Computed values

BiOS2Sb (space group Cm, #8) by HSE06 (remark: doubtful: it includes the strain energy of another functional's geometry) -> energy of mixing from Bi2OS2 and Sb2OS2 in the C2/m structure -1.701 meV/atom
BiSb3O2S4 (space group Cm) by WC -> energy of mixing from Bi2OS2 and Sb2OS2 in the C2/m structure 9.141 meV/atom